Computed values

At the SCAN level, LaNbO4 [I41/a] (+4.5% shear strain between [110] and [001]) (remark: doubtful) shows a reciprocal of the direction-averaged inverse hole effective mass of 2.316 m_0.

At the DFT-PBE level, trigonal ordered Ga0.5Al0.5N [P3m1, trigonal] (biaxial ε∥ = -1%, (0001) plane) shows a reciprocal of the direction-averaged inverse hole effective mass of 0.585 m_0, a ΔE vs. the undeformed cell of 2.595 meV/atom and a mean in-plane stress (negative in compression) of -4.357 GPa.